{"formula": "AlNaO₂", "sg": "I-42d", "xc": "r2SCAN", "static εr": 6.5}